Calculated properties

When VNb5 in Cmmm (at 7.5 GPa) is calculated with DFT (r2SCAN), the unit cell dimension a is 4.579 angstrom, the b-axis length is 13.52 angstrom, the cell parameter along the c axis is 3.219 angstrom, the D_calc is 8.588 g/cm^3, the mean distance to the closest neighbouring atom is 2.726 angstrom and the average V-site bond length (8 nearest neighbors) is 2.754 angstrom.